DFT results

- ordered Na₀.₅Li₂.₅P (11-20) surface (No. 156), film 4.3 angstroms in thickness: MACE-MPA-0 (machine-learned potential) surface energy γ 0.50 J m⁻²
- Mg2 N2 Sr1 (No. 164), neutral vacant N site, pure-element reservoirs, 30-atom supercell: PET-OMat-S (machine-learned potential) defect formation energy 2.92 eV
- chalcopyrite cadmium germanium arsenide (110) surface, film 8.4 angstroms in thickness: LDA electron affinity (EA) 4.44 eV
- Hf1 N1 Ti1 (100) surface (No. 31), film 7.9 angstroms in thickness: PET-MAD-S 1.6 (machine-learned potential) surface energy γ 2.60 J m⁻²
- Ag1 Cd1 Li2 (110) surface (No. 216), film 11.4 angstroms in thickness: PBEsol average distance from each atom to its closest neighbor 2.735 angstrom, film thickness (nucleus to nucleus) 9.193 angstrom, shortest nearest-neighbor distance 2.687 angstrom
- nickel (001) surface (No. 225), film 10.4 angstroms in thickness: PBE average DOS within approximately ±0.2 eV of the Fermi level 1.624 states/eV per atom, spin polarization around the Fermi energy -80.46 %, largest single-site spin moment (m_max) 0.766 Bohr magnetons
- Al2PAs (R3m): LDA theoretical largest eigenvalue gap in the neighborhood of the Fermi level 1.269 eV, theoretical E_gap (HOMO-LUMO) 1.269 eV
- Cd1 Mg1 O4 Zn2 (No. 156): PBEsol lattice parameter a 3.311 angstrom, c lattice constant 10.82 angstrom, crystallographic density D_x 5.358 g/cm^3, average distance from each atom to its closest neighbor 1.990 angstrom, shortest nearest-neighbor distance 1.958 angstrom
- ordered Sn₀.₅Si₀.₅C (No. 156), neutral vacant C site (site 1 of 6), 36-atom simulation cell: BLYP (remark: doubtful: the moment doesn't fit the electron count, so bands are partly filled on this k-mesh) total spin magnetic moment of the cell 1.624 Bohr magnetons, largest single-site spin moment (m_max) 0.397 Bohr magnetons
- Ge1 Mg4 O8 Si1 (No. 156): HSE06@PBE theoretical largest eigenvalue gap in the neighborhood of the Fermi level 5.844 eV, theoretical E_gap (HOMO-LUMO) 5.844 eV
- Hf1 O6 Sr2 Ti1 (100) surface (No. 87), film 8.4 angstroms in thickness: MACE-MPA-0 (machine-learned potential) surface energy γ 1.07 J m⁻²
- α-WB (I41/amd): PBE lattice parameter a 3.144 angstrom, c lattice constant 17.00 angstrom, crystallographic density D_x 15.39 g/cm^3, average distance from each atom to its closest neighbor 2.112 angstrom, shortest nearest-neighbor distance 1.895 angstrom [lab value: a = 3.115, c = 16.92 Å (α-MoB type, tetragonal), density = 15.2 g/cm³ (298 K)]